First-principles data

Crystal; Symmetry; System; Theory; Remark; Result
cleavage of CH3C(O)CHCCH2* into CH3CCHCCH2* and O* on Al/Cu-terminated η2-CuAl(001) (setting with b shortest and a longest); -; -; RPBE//rev-vdW-DF2; the surface itself rearranges; "activation barrier from the adsorbed reactant 1.14 eV; energy of the transition state relative to the gas-phase reactant -0.95 eV"
adsorbate-free β-Ga2O3(010); -; "C atom (in C4H10Al; bonded to 2 H, C and Al, and to Ga of the surface) of reacted AlEt3 (split into C4H10Al (on Ga and O) and C2H5 (on Ga)), adsorption density 0.73 nm⁻²"; HSE06 ΔSCF on r2SCAN+rVV10 geometries; "not checked against measurements; the surface is metastable, as it has a lower form; other products may be lower"; core-level C 1s binding-energy shift (relative to C bonded to 2 H, C and Al in gaseous AlEt3) 1.25 eV
Zn2SiO4 glass; -; reaction Si-O + NH3 → Si-NH2 + H-O of one molecule with one Si-O bond, typical-bond average, N = 3; r2SCAN on r2SCAN+rVV10 geometries; "barely checked against measurements; a learned potential made the glass; probably about 0.2 eV too low, to judge by coupled cluster on molecules; the search is unsure in glasses with a metal; at some sites the attacked bond doesn't fully break; at some sites a higher saddle may lie on the way"; transition-state energy (relative to the free gas and the empty glass) 2.29 eV
GaF3(01-12) with a single GaF3 unit added; -; ligand transfer F* + Hacac → acac* + HF, which hands acac to the added Ga atom (originally bonded to 6 F), simulation cell with a 2.01 nm² cross-section parallel to the surface; HSE06-D3(BJ)//r2SCAN+rVV10; "r2SCAN+rVV10 missed its lab check on barriers; a bond has opened before the start, over an unknown barrier; a higher saddle may lie on the way; the barrier may be largely the molecule's release from another site; the product has a lower form"; overall barrier (largest rise from any state to a later one, desorption included) 1.38 eV
Si (silicon); Fd-3m; interstitial Si at the perfect screw dislocation, Burgers vector 1/2⟨110⟩, line along ⟨110⟩, core structure: glide set, reconstructed with a double period, one defect per 15.4 Å of line; HSE06 on r2SCAN geometries; not checked against measurements; "most stable charge state (at the core, Fermi level at mid-gap) 0.00 e; most stable charge state (in the bulk, Fermi level at mid-gap) 2 e; transition level above the bulk valence band (0/-1, at the core) 0.80 eV; transition level above the bulk valence band (+2/+1, in the bulk) 0.70 eV; transition level above the bulk valence band (+1/0, in the bulk) 0.76 eV; transition level above the bulk valence band (0/-1, in the bulk) 0.96 eV"
alpha-alumina; -; defect pair of Ga replacing Al and La replacing Al, most stable geometry for each charge state; HSE06; "its two charges lie on unlike sites or axes; it may have changed its form; not checked against measurements"; transition level above the valence band top at -2% biaxial strain in the (001) plane (0/-2) 7.497 eV
Al2O3 on In3GaZn2O8 (both amorphous); -; "interstitial H (charge +1; 3.6 Å into the amorphous Al2O3 from the interface; nearest its centre are H at 0.0 Å, O at 1.0 Å and O at 2.1 Å) in a stack"; PBEsol on HSE06 geometries; "atoms' shifts narrowly missed their lab check; one small model of the interface; includes a wider rearrangement of the stack"; "initial-state O 1s binding-energy shift caused by the defect (one atom 1.0 Å from the defect's centre) 2.79 eV; initial-state O 1s binding-energy shift caused by the defect (one atom 2.1 Å from the defect's centre) 0.33 eV; initial-state O 1s binding-energy shift caused by the defect (one atom 2.2 Å from the defect's centre) 0.34 eV; initial-state Al 2p binding-energy shift caused by the defect (one atom 2.3 Å from the defect's centre, the lower in value of 2 sorts there) 0.70 eV; initial-state Al 2p binding-energy shift caused by the defect (one atom 2.3 Å from the defect's centre, the higher in value of 2 sorts there) 0.83 eV; initial-state Al 2p binding-energy shift caused by the defect (one atom 2.4 Å from the defect's centre) 0.80 eV"
amorphous Ga-Zn-O with Ga:Zn = 2:1; -; "O atom (bonded to 2 Ga and 1 Zn; 2.92 Å from the defect) at an O vacancy holding one H (charge -1; as H on metal; the missing O was bonded to 3 Ga; nearest metals Ga at 1.5 Å, Ga at 1.7 Å, Ga at 2.1 Å, Zn at 3.6 Å and Ga at 3.6 Å)"; r²SCAN; "such values missed their lab check; a learned potential made the glass; metals trap two of the electrons; the sign means little, as η is near 1"; "quadrupole coupling C_Q of ¹⁷O 4.83 MHz; field-gradient asymmetry η 0.99"
the intermediate in the aqueous cleavage of the Mo-O bond of MoO2(OH)-OMoO2OH (a cluster model of MoO3) by HF; -; "1 further explicit water, etchant at 1 mol/L, a path on which the metal first binds the new group; at this point: with the bond whole and a new group other than water on the metal"; ωB97M-V/SMD//B3LYP-D4; -; "Mo-O Wiberg bond order (bond to the leaving group) 0.64; intrinsic atomic orbital charge on the central Mo 1.93 e; intrinsic atomic orbital charge on the leaving O -0.79 e; Mo-F Wiberg bond order (new bond) 0.58"
the second transition state in the aqueous cleavage of the Si-Si bond of SiH(OSiH3)2-SiH3 (a cluster model of silicon's native oxide) by HF2⁻ with NH4⁺; -; "3 further explicit waters, etchant at 1 mol/L, its parts already together, associative path; at this point: Si-Si breaks and 2 H transfers"; B3LYP-D4/C-PCM; -; "Si-Si distance (bond to the leaving group) 2.871 Å; magnitude of the imaginary frequency 99 cm-1"
bilayer of α-In2Se3-type Al2Te3 (fourfold side down) in AbBcA CaAbC stacking; -; stacking listed bottom to top, anions in uppercase; r2SCAN+rVV10; "not checked against measurements; rough, as the gap is nearly or fully closed"; "energy relative to AbBcA BcCaB stacking 4.43 meV per unit cell; electrostatic potential step (vacuum above minus below) -2517.6 mV; electron transfer from the lower layer to the upper -7.40 ×10¹² cm⁻²"
NiAl (nickel monoaluminide); Pm-3m; Pt randomly substituted for Ni, 12% of Ni sites, equivalent to 6.1 per 100 total lattice sites; PBEsol; -; density of states at the Fermi level 0.38 states/(eV atom)
zircon-type hafnium silicate; -; defect pair of Al replacing Si and a Si-on-Hf antisite, charge -1, atom: Al with 4 O at 1.74 to 1.78 Å, part of the defect; HSE06 ΔSCF on r2SCAN geometries; such values missed their lab check, which had only other elements; core-level Al 2p binding-energy shift (relative to Al on Si's site at charge -1) 0.70 eV
zinc-blende indium phosphide; -; Cu replacing In; r2SCAN+rVV10 with HSE06 band edges; this method missed its lab check on levels; "zero phonon line (hole capture at charge -2) 0.80 eV; relaxation energy (hole capture at charge -2) 0.08 eV; emission width at 300 K (hole capture at charge -2) 0.15 eV"
bare MgO(100) surface; -; "Al atom (in C2H6Al; bonded to 2 C, and to 2 O and 2 Mg of the surface) of the adsorbed product of the step AlMe3 → AlMe2* + Me*, adsorption density 0.71 nm⁻²"; r2SCAN ΔSCF on r2SCAN+rVV10 geometries; "its lab check passed, but had no case like this; its calibration, in a metal, may not carry over; the product may have lower forms"; core-level Al 2p3/2 binding energy (from the vacuum level of the adsorbate-free surface, calibrated to one measured line) 77.40 eV
SiH4 adsorbed on the CH3-precovered Si-terminated TaSi2(10-12) surface (7.9 CH3/nm²); -; 1.53 nm² of surface per periodic cell; rev-vdW-DF2; "this method missed its lab check on clean surfaces; the surface itself rearranges; the layer rearranges into a higher form than its reference, and a lower one may exist; it may split as it lands; an adsorbed state may be short-lived; the layer has a lower arrangement that the search missed"; change in adsorption energy from the clean surface (positive if weaker) 0.00 eV
InAlP2; P-4m2; interstitial Ni; DD-RSH-CAM; -; "distance from the Ni atom to its nearest neighbour, P (charge +2) 2.38 Å; distance from the Ni atom to its nearest neighbour, P (charge +1) 2.40 Å"
hexacoordinate site on the (100) face of ScF3; -; ligand transfer F* + SiCl4 → Cl* + SiFCl3, which hands Cl to a top Sc atom (originally bonded to 6 F), simulation cell with a 1.62 nm² cross-section parallel to the surface; RPBE//r2SCAN+rVV10; r2SCAN+rVV10 missed its lab check on barriers; "activation barrier (from the adsorbed state) 0.92 eV; transition-state energy (relative to the separated reactants) 1.17 eV; reverse barrier (from the adsorbed products) 1.17 eV"
α-cristobalite SiO2(101) with 4.9 single silanols per nm²; -; "etch step (*O)SiF3 + HF(g) + MeOH(g) → *OH + CH3OH(g) + SiF4(g) (HF breaking the last Si-O back bond, with MeOH as the proton's relay; once the site has reacted with 2 HF), 1.63 nm² cell"; r2SCAN+rVV10; the saddle may be that of another motion; "zero-point correction to the activation barrier (from the adsorbed state) 0.02 eV; zero-point correction to the transition-state energy (relative to the separated reactants) 0.18 eV"
bixbyite indium oxide; Ia-3; defect pair of Ti replacing In and Zn replacing In, charge +1, spin 1/2, on the In site with 6 O at a mean 2.19 Å and the In site with 6 O at a mean 2.19 Å, about C1 symmetry, nucleus: In with 6 O at 2.12 to 2.26 Å, 2.26 Å from the atom with the most spin; DD-PBE0 on HSE06 geometries; a lower, rearranged state exists; "quadrupole coupling eQVzz/h of ¹¹⁵In 174 MHz; net spin on the atom (in its Voronoi cell) -0.005 electrons"
3C-SiC; F-43m; interstitial Co, charge -1; PBEsol; -; "distance from Co to C (the 4 nearest C) 1.99 Å; stretching force constant between Co and C (the 4 nearest C) 10.0 eV/Å²; distance from Co to Si (the 6 nearest Si) 2.24 Å; stretching force constant between Co and Si (the 6 nearest Si) 4.9 eV/Å²"
Nb (niobium); Im-3m; free-standing [100] NW (diameter 2.05 nm), periodic cell of 60 atoms, current parallel to the wire, at 300 K; r²SCAN; "not checked against measurements; the k-mesh may miscount a channel"; "ballistic conductance (Fermi level shifted by -0.2 eV) 59.8 G₀; ballistic conductance (Fermi level shifted by -0.1 eV) 54.7 G₀; ballistic conductance (Fermi level shifted by +0.1 eV) 48.4 G₀; ballistic conductance (Fermi level shifted by +0.2 eV) 52.3 G₀"
gaseous Ir(MeCp)(chd); -; name: (1,3-cyclohexadiene)(methylcyclopentadienyl)iridium; G0W0@ωB97X-D3(BJ)//ωB97X-D3(BJ); not checked against measurements; "binding energy of occupied level 19 (counted from the highest, with levels of like energy grouped) 18.1 eV; binding energy of occupied level 20 (counted from the highest, with levels of like energy grouped) 19.4 eV; binding energy of occupied level 21 (counted from the highest, with levels of like energy grouped) 21.5 eV; binding energy of occupied level 22 (counted from the highest, with levels of like energy grouped) 22.6 eV; binding energy of occupied level 23 (counted from the highest, with levels of like energy grouped) 23.7 eV; binding energy of occupied level 24 (counted from the highest, with levels of like energy grouped) 25.8 eV"
W2C (ditungsten carbide); P-31m; vacancy-mediated migration of Sn, W sublattice, paired with V_W, rich limits at the elemental references or the onset of spontaneous vacancy formation, other compounds not considered; RPBE on r2SCAN geometries; "the same calculation in r2SCAN missed its lab check; diffusion in real samples may be far faster"; "activation energy of diffusion with equilibrium vacancies (W-rich) 3.66 eV; activation energy of diffusion with equilibrium vacancies (C-rich) 3.60 eV"